Ti3FeRh2 (P4/mmm) was studied in TPSS (remark: doubtful: it includes the strain energy of another functional's geometry), where its formation energy per atom equals -0.63 eV/atom. RbReF<sub>6</sub> (Fm-3m, No. 225) was studied in PBEsol, where its formation energy per atom equals -2.35 eV/atom. Within PBEsol, MgCdZn<sub>2</sub>Se<sub>4</sub> (I-4m2, No. 119) is found to have a formation energy per atom of -0.62 eV/atom. U3Si2Ge2 (I4/mmm) was studied in PBEsol, where its formation energy per atom equals -0.17 eV/atom.